DFT results

We ran DFT-HSE06 on a neutral Zn antisite on the Mg site (Zn_Mg) (site 2 of 2) in tetragonal MgZnO2 (P-421m) (32-atom supercell, elemental reference states) and found that its E_form is 2.3 eV.